Computed values

MoTiN2(10-13) (space group P63/mmc, hexagonal) was studied in r²SCAN, where its surface energy γ equals 1.17 J/m^2.
Within r²SCAN, Zr3Ni5Pd4 (space group P-3m1) is found to have an E_form of -0.58 eV/atom.